DFT results

With r2SCAN + T-matrix, we obtain for a fluorine interstitial defect (F_i) in cubic boron arsenide (charge state +1) (remark: not checked against measurements; rough, as an atom is too loosely held to be harmonic; its structure depends on the supercell's size) a resonance frequency for phonon scattering of 0.57 THz.
With B3LYP-D4/C-PCM, we obtain for the second transition state for Sn–O bond cleavage in the SnO2 cluster model Sn(OH)2F-OSn(OH)3 by HF and H3O⁺ in aqueous solution (3 further explicit waters, etchant at 1 mol/L, its parts already together, a path on which the metal first binds the new group; at this point: 2 H transfers) a distance between the central Sn and the leaving O of 2.329 Å and an imaginary frequency magnitude of 427 cm-1.